[RPBE] Pd₅ZrSi(001) slab (space group #123), slab: large: ΔE_H (RPBE) = -0.29 eV, adsorption energy of CO calculated with the RPBE functional = -0.62 eV, RPBE adsorption energy of H relative to that of CO = 0.33 eV